Q: What does r2SCAN+SOC give for a neutral Zr vacancy in MgZrPdCu [F-43m] (32-atom cell)?
A: The electronic density of states near the Fermi level (within about 0.4 eV) is 0.610 states/eV per atom.

Task: estimate the AM05 result for tetragonal MgSn<sub>3</sub> [No. 139].
Answer: electronic density of states near the Fermi level (within about 0.4 eV) 0.509 states/eV per atom

Q: What does MS0 give for a neutral missing zinc atom in trigonal Mg<sub>3</sub>Y<sub>3</sub>Zn<sub>2</sub>Al [No. 157] (27 atoms per supercell)?
A: The electronic density of states near the Fermi level (within about 0.4 eV) is 0.679 states/eV per atom.

Q: What does r2SCAN give for a neutral missing gallium atom in orthorhombic LaHfAu<sub>2</sub>Ga<sub>2</sub> [No. 38] (24 atoms per supercell) (remark: doubtful: the average over energy may be far from the value at the Fermi level itself, and can even change the other way)?
A: The electronic density of states near the Fermi level (within about 0.4 eV) is 0.599 states/eV per atom.

Q: What does OFR2 give for rhombohedral YAu<sub>4</sub>Zn<sub>3</sub> [No. 166]?
A: The electronic density of states near the Fermi level (within about 0.4 eV) is 0.365 states/eV per atom.

Q: What does r2SCAN+D3(BJ) give for a bismuth dopant on a selenium site (site 2 of 3) in monoclinic Ta<sub>2</sub>PdSe<sub>6</sub> [No. 12] (site fraction 1/18)?
A: The electronic density of states near the Fermi level (within about 0.4 eV) is 0.265 states/eV per atom.

Task: estimate the optB88-vdW result for a neutral missing indium atom (12-fold site) in orthorhombic IrIn<sub>3</sub> [No. 63] (24 atoms per supercell).
Answer: electronic density of states near the Fermi level (within about 0.4 eV) 0.424 states/eV per atom

Q: What does r2SCAN give for a phosphorus dopant on an oxygen site in hexagonal RuO<sub>3</sub> [No. 182] (site fraction 1/18)?
A: The electronic density of states near the Fermi level (within about 0.4 eV) is 0.478 states/eV per atom.